| Compound | Case | Functional | Shortest nonbonded distance from adsorbate N to surface Al [Å] |
|---|---|---|---|
| NMe3 adsorbed on fluorinated α-Al2O3(0001), with 15.3 bridging F per nm² | undissociated, 0.73 molecules/nm² | r2SCAN+rVV10 | 3.10 |